HSE06 predicts that HgAgCuSiSeTe3 [P1, triclinic] has a mean electron effective mass of 0.10 m_e.
PBEsol gives Sr3CaCl8 [I4/mmm] (remark: doubtful) a hole mass (harmonic mean over directions) of 0.986 m_e.
r2SCAN predicts that HgCd3MgTe5 [R3m, rhombohedral] has a hole mass (harmonic mean over directions) of 0.185 m_e.
DD-r2SCANH gives ZrSrO3 [C2/m, monoclinic] a computed band gap of 6.49 eV.
HSE06 gives NiCoO3 [R-3, rhombohedral] a density of states within about 0.2 eV of the Fermi level of 0.191 states/eV per atom, a spin polarisation near the Fermi level of 100 % and a largest spin moment on one atom of 1.322 μB.
HISS predicts that PtCo2Mn [P4/mmm, tetragonal] has a computed band gap of 0.00 eV.
B3PW91 gives PdP2 [C2/c, monoclinic] (-2.4% [001] uniaxial strain) a computed band gap of 1.43 eV. When unstrained PdP2 (C2/c) is measured, the band gap is 0.65 eV.
HISS gives HfSnS2Te2 [P3m1] (+3% uniaxial strain along [11-20]) a computed band gap of 0.00 eV.
PBEsol+DMFT predicts that WNiS4 [P2/c, monoclinic] has a computed band gap of 0.00 eV.
LDA gives CrV7 [I4/mmm, tetragonal] ((001) plane strained biaxially by -1.5%) a density of states within about 0.2 eV of the Fermi level of 1.603 states/eV per atom.
r2SCAN gives BiAlTi4 [C2/m, monoclinic] a computed band gap of 0.00 eV.
PBEsol+D3(BJ) gives Ga5PAs4 [I-4m2, tetragonal] a volume of 21.5 Å³/atom.
BEEF-vdW gives ThNa2Br6 [P-31m, trigonal] a computed smallest direct gap of 3.821 eV.
MS0 predicts that NaSbSe2 [R-3m] has a volume of 25.7 Å³/atom.
r2SCAN predicts that TlCd2AgSe4 [I-42m, tetragonal] (remark: without LO-TO splitting) has a highest zone-center phonon frequency of 186 cm-1.
SevenNet-0+D3(BJ) (machine-learned potential) gives YSc3In2N6 [P2/m] a shear modulus (Hill average) of 95.28 GPa, a Young's modulus (Hill average) of 244.5 GPa, a Poisson's ratio (Hill average) of 0.283, a longitudinal speed of sound in a polycrystal of 7.200 km/s, a transverse speed of sound in a polycrystal of 3.959 km/s and an elastic Debye temperature of 570.2 K.
r2SCAN+rVV10 predicts that BeMgCd4S2Se4 [Cm, monoclinic] has a volume of 24.8 Å³/atom.
vdW-DF predicts that Rh2In2Sn [P-3m1] has a volume of 21.0 Å³/atom.
PBEsol gives CdMg3O4 [Imm2, orthorhombic] a formation energy of -2.24 eV/atom.
PET-MAD-S 1.6 (machine-learned potential) predicts that SnCa2GeAs4 [I-4, tetragonal] (remark: without LO-TO splitting) has a highest zone-center phonon frequency of 271 cm-1.
PBEsol predicts that Li2GeSSe2 [Imm2] has a computed band gap of 0.27 eV.
HSE06 gives SnHfO4 [Cmmm, orthorhombic] ((001) plane strained biaxially by +0.5%) a computed band gap of 4.07 eV.
PBEsol predicts that CaSr2BaO4 [P4/mmm, tetragonal] has a volume of 17.2 Å³/atom.
SOGGA11 gives Fe6SbSi [P4/mmm, tetragonal] a net magnetic moment of 1.37 μB/atom.